Within LAK on r2SCAN geometries, an O atom (bonded to 3 Ga; 2.50 Å from the defect) at an O vacancy with one H 2.4 Å away (charge -1; as H on metal; the missing O was bonded to 4 Ga; the metals nearest to the vacant site are Ga at 1.2 Å, Ga at 1.5 Å, Ga at 3.2 Å, Ga at 3.4 Å and Ga at 3.4 Å) in amorphous form of Ga2O3 (remark: such values missed their lab check; a learned potential made the glass; metals trap two of the electrons) is found to have a ¹⁷O quadrupolar coupling constant C_Q of 5.48 MHz. The N_i-As_Si associate in 4H-silicon carbide (4H polytype, charge 0, C1 symmetry, local vibrational mode: the 2nd highest of 2) was studied in PBEsol at r2SCAN's lattice (remark: may lie within the host's longitudinal optical band), where its harmonic vibrational frequency equals 963 cm^-1. The Ga_Al-B_Al associate in wurtzite aluminum nitride (charge 0, atom: N with 1 B at 1.67 Å, 2 Al at 1.93 Å and 1 Ga at 1.99 Å, 1.7 Å from the defect) was studied in r2SCAN meta-GGA, where its N Bader charge q (ground state) equals -2.14 e and its change in N Bader charge relative to the perfect crystal equals 0.27 e. Within ωB97M-V/SMD//B3LYP-D4, the fifth transition state in the aqueous cleavage of the Ge-O bond of Ge(OH)F2-OSiH3 (a cluster model of SiGe's oxide) by F⁻ (3 further explicit waters, etchant at 1 mol/L, associative path; at this point: Ge-O breaks) is found to have a WBI(Ge–O_leaving) of 0.08, a q_IAO(central Ge) of 1.83 e and an intrinsic atomic orbital (IAO) charge of the departing oxygen of -0.90 e. Within r2SCAN meta-GGA, the Ta_Hf-Mg_Hf associate in m-hafnium oxide (ground-state structure at each charge state q) (remark: not checked against measurements) is found to have a (-1/-2) level relative to the valence band maximum of 4.32 eV, a ∂(ε(-1/-2) − E_VBM)/∂P of 25 meV/GPa and a pressure coefficient of EC − ε(-1/-2) of -19 meV/GPa. An O atom (bonded to 4 In; to 2 In and 1 Ga without the defect; 1.91 Å from the defect) at an O vacancy with one H 3.5 Å away (charge -1; as H on metal; the missing O was bonded to 2 In and 1 Ga; the metals nearest to the vacant site are In at 1.7 Å, In at 1.8 Å, In at 2.1 Å, In at 3.0 Å and In at 3.6 Å) in In-Ga-Zn oxide (amorphous, 4:1:1 metal atomic ratio) was studied in LAK on r2SCAN geometries (remark: such values missed their lab check; a learned potential made the glass; it may ionize in a larger cell; metals trap two of the electrons, and in HSE06 such forms are almost never as stable as charge +1; the sign means little, as η is near 1), where its ¹⁷O quadrupolar coupling constant C_Q equals -2.87 MHz. The reaction SiHCl3(g) → SiCl3* + H* (dissociative adsorption) at two top atoms that face each other across a trough (bare Si and bare Si) on otherwise H-covered Si(110) (1.25 nm² cell) was studied in rev-vdW-DF2//r2SCAN+rVV10 (remark: not checked against measurements), where its ΔE_ads before reaction (negative if bound) equals -0.31 eV and its reaction energy from separated reactants to product equals -2.33 eV. the aqueous cleavage of the Si-N bond of Si(NH2)(OH)2-NHSiH3 (a cluster model of silicon nitride) by H3PO4 with H3O⁺ (3 further explicit waters, etchant at 1 mol/L, its parts already together, associative path) was studied in ωB97M-V/C-PCM//B3LYP-D4 (remark: this method missed its lab check; probably overstates the barrier, as another protonated group would leave first; ωB97M-V's Si-N barriers are far below those from measured etch rates), where its activation free energy at 25 °C (largest rise from the reactants or any earlier minimum) equals 19.6 kJ mol⁻¹ and its log10 k (Eyring, per bond, k in s⁻¹, 25 °C, 1 M preassociated etchant) equals 9.4. The Li_i-B_Ge associate in diamond-cubic germanium (at the measured lattice, charge 0, C3v symmetry, local vibrational mode: the 4th highest of 4) was studied in r2SCAN meta-GGA (remark: may depend on the cell's size and k-points), where its proportion of the vibrational mode's kinetic energy localised on the lithium of the defect equals 0.77, its kinetic energy fraction of the mode localised on the largest contributor of the 3 Ge neighbours at 2.53 Å from the defect Li equals 0.04, its 2nd largest fractional contribution to the mode kinetic energy among the 3 Ge neighbours 2.53 Å away from the Li of the defect equals 0.03, its proportion of the vibrational mode's kinetic energy localised on the boron of the defect equals 0.03, its fraction of the mode's kinetic energy on a Ge atom 2.53 Å from the defect's Li atom (3rd largest fraction among 3 such atoms) equals 0.03 and its kinetic energy fraction of the mode localised on the largest contributor of the 3 Ge neighbours at 2.20 Å from the defect B equals 0.02. Within r2SCAN+rVV10 on rescaled r2SCAN geometries, an Ar_i center in titanium carbide (space group Fm-3m) (kick-out configuration with Ar on the C site, P_Ar = 1 bar, in the absence of compound formation) (remark: not checked against measurements; the lowest interstitial has a host atom off its site, which may take a high barrier to reach) is found to have a log₁₀ solubility of Ar (Ar/host atomic ratio) at 100 °C of -132.7, a log₁₀ solubility of Ar (Ar/host atomic ratio) at 400 °C of -76.2 and a log₁₀ solubility of Ar (Ar/host atomic ratio) at 800 °C of -49.9. Within LAK on r2SCAN geometries, an O atom (bonded to 2 In and 1 Ga; 3.74 Å from the defect) at interstitial H (charge +1; as a hydroxyl; nearest metals Ga at 2.4 Å, In at 2.6 Å, Ga at 2.7 Å, Ga at 2.7 Å and In at 3.2 Å) in amorphous In-Ga-Zn oxide (In:Ga:Zn = 3:2:1) (remark: such values missed their lab check; a learned potential made the glass) is found to have a ¹⁷O quadrupolar coupling constant C_Q of 5.13 MHz. Within HISS + transition-state theory with r2SCAN prefactors, O vacancy in amorphous In–Ga–Zn–O with a cation ratio In:Ga:Zn of 1:3:2 (independent structural model 5 with 168 atoms) (remark: a learned potential made the glass; not checked against measurements) is found to have a log D (base 10, D in cm²/s) at 100 °C with EF pinned at the CBM and trapping in the 0 charge state of -33.2, a log D (base 10, D in cm²/s) at 200 °C with EF pinned at the CBM and trapping in the 0 charge state of -26.3, a log D (base 10, D in cm²/s) at 300 °C with EF pinned at the CBM and trapping in the 0 charge state of -21.8 and a log D (base 10, D in cm²/s) at 400 °C with EF pinned at the CBM and trapping in the 0 charge state of -18.7. Within r2SCAN meta-GGA, the recoil ejection of Si(CH3)3 from the surface of α-cristobalite SiO2(101) with 2.4 OSiMe3 and 2.4 OH per nm² (T = 0 K, supercell area 1.63 nm², outward normal recoil of the whole Si(CH3)3 species, with its Si atom 2.25 Å deeper than the topmost atom and 1 Si–O bond to the surface) (remark: not checked against measurements) is found to have an unrelaxed removal energy of neutral Si(CH3)3 (all atoms fixed) of 5.97 eV. the aqueous-phase hydrolysis of the Si-O linkage by H3O⁺ in the SiF3-OSi(OH)3 cluster representing SiO2 (1 extra explicit H2O, 1 M etchant, associative mechanism) was studied in ωB97M-V/SMD//B3LYP-D4 (remark: this method missed its lab check; a lower path may exist; with so few waters the barrier may be far off), where its electronic part (gas phase) of the Gibbs activation barrier at 25 °C equals 56.4 kJ mol⁻¹, its implicit solvation term in ΔG‡ (25 °C) equals -13.0 kJ mol⁻¹, its ZPE correction to the activation free energy at 25 °C equals 9.6 kJ mol⁻¹, its thermal enthalpy contribution to the Gibbs free energy of activation at 25 °C equals -3.3 kJ mol⁻¹ and its entropic contribution (−TΔS‡) to the Gibbs free energy of activation at 25 °C equals 53.6 kJ mol⁻¹. Within LAK on r2SCAN geometries, a Ga atom (bonded to 4 O; 3.47 Å from the defect) at an O vacancy (charge +2; the missing O was bonded to 3 Ga; nearest metals Ga at 2.4 Å, Ga at 2.7 Å, Ga at 2.9 Å, Ga at 3.3 Å and Ga at 3.5 Å) in In-Ga-Zn oxide (amorphous, 1:4:1 metal atomic ratio) (remark: such values missed their lab check; a learned potential made the glass) is found to have a ⁷¹Ga C_Q of 13.2 MHz. Within HISS, a Si vacancy with added H near the interface of pseudomorphic Si0.75Ge0.25 on Si(001) (depth in Si = 3.4 Å, relative to interface 1) (remark: one site in one model; a nearby site is lower; a lower state of another sort isn't counted; not checked against measurements) is found to have a binding energy with respect to atomic H (positive = exothermic binding), q = 0 → 0 of 3.38 eV and an energy cost of removing the bound H as a free atom with EF at mid-gap of Si0.75Ge0.25 of 3.38 eV. Within PBE0-D3(BJ) on r2SCAN+rVV10 geometries, the reaction Si-O + HBr → Si-Br + H-O of one molecule with one Si-O bond in organosilicate glass (SiCOH) with CH3/Si = 1/3 (Si30C10O55H30 model) (one representative site, d(Si–O) = 1.61 Å, ∠Si–O–Si = 138°, attacked Si bound to 4 O, leaving O to 2 Si) (remark: the same calculation in r2SCAN+rVV10 missed its lab check on reaction energies; the glass is a bond-switching model) is found to have a reaction energy relative to the gas-phase molecule and the pristine glass (negative = exothermic) of 1.24 eV. an O vacancy complexed with OH near the Si4O5N2-Si(001) interface (0.3 Å deep in a-Si4O5N2, measured from interface 1) was studied in TASK (remark: one site in one model; one charge is only metastable; a lower structure may be missing; a nearby site is lower; a lower state of another sort isn't counted; its depth differs with its charge; the same calculation in HSE06 missed its lab check), where its trap energy ET − EV for the +1/0 transition, referenced to the Si valence band equals -0.11 eV. non-polar orthorhombic (Pbcn) HfO2 with uncompensated vacancies on 3.12% of the O sites (in-plane lattice fixed to that of the (001)-oriented polar phase under -2% biaxial strain, own lowest-energy orientation, Hf32O62 supercell) was studied in DFT (PBEsol) (remark: not checked against measurements), where its shortest lattice parameter of the pseudocubic cell equals 4.914 Å, its middle pseudocubic lattice parameter equals 5.123 Å and its pseudocubic long-axis length equals 5.698 Å. Within PBEsol on HSE06 geometries, the Ti_Si-C_Si associate in β-silicon nitride (space group P63/m) (charge +1, spin 1/2, about C1 symmetry, nucleus: N with 3 Si at 1.74 to 1.75 Å, 2.81 Å from the atom with the most spin) is found to have an isotropic ¹⁴N hfcc of 4.51 MHz, a dipolar hyperfine coupling T of ¹⁴N (A∥ = A_iso + 2T) of 4.36 MHz, an e²Qq/h (¹⁴N) of -1.58 MHz and an atomic spin population (Voronoi partitioning) of 0.081 electrons. polar orthorhombic Hf0.75Zr0.25O2 (space group 29) with cation-site Sr at 3.12% and compensating O vacancies on 1.56% of the O sublattice (unstressed, one Hf23Zr8SrO63 SQS, uniform polarization inversion, polar → tetragonal → reversed polar) was studied in DFT (PBEsol) (remark: not checked against measurements), where its barrier height for polarization switching equals 60.8 meV per formula unit, its energy of the switched state referenced to the as-built state, dopants staying on the same sites equals 25.6 meV per formula unit and its spontaneous polarization Ps (half the switched charge along c) equals 49.7 μC/cm². rutile TiO2 with 1 La for Ti and 1 Sb for Ti in 16 formula units (lowest arrangement found, stress-free, space group P1, the ideal rutile cell's axes a ≤ b) was studied in DFT-LDA (remark: the same calculation in PBEsol on the r2SCAN+rVV10 structure missed its lab check; the rutile cell is partly reconstructed; the rutile cell can't hold a distortion that may lower it), where its optical dielectric constant along the a axis equals 6.79, its optical dielectric constant along the b axis equals 6.82 and its ε∞ along c equals 7.86. free-standing GeO2 in the rutile structure (P42/mnm, (101) slab, thickness = 6 cation layers) (each face: 1 O sites substituted by 2 F per site, 2×1 cell, 46 Å²) was studied in r2SCAN+rVV10 (remark: not checked against measurements), where its surface stress component parallel to the 8.81 Å lattice vector (positive = tensile) equals -1.80 N/m, its transverse surface stress (90° to the 8.81 Å cell axis, tensile > 0) equals 0.95 N/m and its shear surface stress along the 8.81 Å cell edge (absolute value) equals 0.83 N/m. Within r2SCAN meta-GGA, F-43m InP containing 6.1×10²⁰ cm⁻³ of Tl_In defects (3.12% of In sites) (ordered neutral dopants, r2SCAN+rVV10 lattice parameters of the pristine host, spin-orbit coupling neglected) (remark: not checked against measurements) is found to have a dopant-induced VB edge shift (host-core reference) of 0.014 eV, a spectral weight PKm(k) of the valence band edge state of 100 %, a Tl character of the VBM of 1.0 %, a shift of the conduction band minimum on doping, referenced to the host atomic cores of -0.048 eV, a CBM spectral weight of 98 % and a Tl contribution to the conduction band minimum of 3.4 %. Within r2SCAN-D4/SMD//B3LYP-D4, the aqueous cleavage of the Si-O bond of Si(CH3)(OH)2-OSi(OH)3 (a cluster model of a low-k organosilicate) by H2PO4⁻ (3 further explicit waters, etchant at 1 mol/L, associative path) (remark: this method missed its lab check) is found to have an activation free energy at 25 °C (largest rise from the reactants or any earlier minimum) of 83.8 kJ mol⁻¹ and a log10 of the Eyring rate constant per bond (s⁻¹) at 25 °C and 1 M etchant of -1.9. A surface W atom (bonded to 10 W, and to Cl of the adsorbate; level with the adsorbate-free surface's top heavy atom; one of 9 alike) beside reacted WOCl4 (split into ClOW (on W) and 3 × Cl (on W)) on bare W(110) slab (surface concentration Γ = 0.88 nm⁻²) was studied in r2SCAN on r2SCAN+rVV10 geometries (remark: other products may be lower), where its ground-state q_Bader(W) equals 0.10 e, its QTAIM charge of W in the presence of the core hole, including the hole's charge equals -0.46 e and its initial-state W 4f7/2 CLS range over like atoms (max − min) equals 0.10 eV. the Ni(CH2CHCH2)2 adsorbate on the NiSi(111) slab with mixed Ni–Si termination and a pre-existing I adlayer of 5.2 atoms/nm² (slab area 1.16 × 10⁻¹⁴ cm² per cell) was studied in rev-vdW-DF2 (remark: a rough estimate, and no saddle), where its energy barrier for the molecule to penetrate the adlayer, relative to the gas phase equals 0.29 eV. Within r2SCAN + T-matrix and Boltzmann transport, an O_Sb center in zincblende gallium antimonide (space group F-43m) (off-centre O configuration, q = -1, n_def = 1 × 10^20 cm^-3, phonon–electron scattering omitted) (remark: this method missed its lab check on dopants that give free carriers; the defect's scattering is probably a little low) is found to have a lattice contribution to thermal conductivity at 300 K including boundary scattering with Lb = 20 nm of 2.92 W/m-K, a lattice contribution to thermal conductivity at 300 K including boundary scattering with Lb = 100 nm of 5.06 W/m-K and a lattice contribution to thermal conductivity at 300 K including boundary scattering with Lb = 1000 nm of 8.17 W/m-K. Within r2SCAN meta-GGA, an In atom (neighbours O at 2.00, 2.05, 2.09 and 2.13 Å; nearest metal Zn at 3.16 Å; 3.96 Å from the defect) at interstitial H (charge +1; as a hydroxyl; nearest metals In at 2.6 Å, In at 2.7 Å, In at 2.8 Å, In at 2.9 Å and In at 3.1 Å) in In-Zn-O in the amorphous phase (In:Zn at. ratio 5:1) (remark: not checked against measurements; a learned potential made the glass; without the cell's charged background, about 0.2 eV higher per unit of positive charge; with the core hole its sign may differ) is found to have a ΔEB(In 1s, initial state) with respect to the pristine-film In average of 0.12 eV and an initial-state In 1s core-level binding energy shift relative to the same atom in the defect-free structure of 0.34 eV. Al(C2H5)2I on the θ-CuAl2(101) surface terminated by Al and Cu was studied in rev-vdW-DF2 (remark: a bond is so stretched that an adsorbate may be little more than its pieces), where its minimum bond length from adsorbed-species aluminum to surface copper equals 2.42 Å, its d_min(Al_ads-Al_surf) equals 3.11 Å, its minimum bond length from adsorbed-species iodine to surface aluminum equals 2.66 Å, its minimum bond length from adsorbed-species iodine to surface copper equals 2.87 Å, its intra-adsorbate Al–C bond length equals 1.99 Å and its intra-adsorbate C–C bond length equals 1.54 Å. platinum dialuminide (space group Fm-3m) (fluorite structure, (110)[1-10] shear, other stress components relaxed) was studied in r2SCAN meta-GGA (remark: not checked against measurements; in r2SCAN an instability sets in before the peak; the crystal gives way abruptly), where its engineering shear strain γm corresponding to the stress maximum equals 42.9 %. Within LC-ωPBE-D3(BJ)/SMD//B3LYP-D4, the aqueous-phase reaction SiF3-Si(SiH3)2GeH3 + HF2⁻ (Si–Si cleavage, SiGe cluster model) (explicit solvation by 3 further H2O, 1 mol dm⁻³ etchant, by an associative mechanism) (remark: this method missed its lab check) is found to have a Gibbs free energy of the product complex relative to the separated reactants at 25 °C of -122.1 kJ mol⁻¹.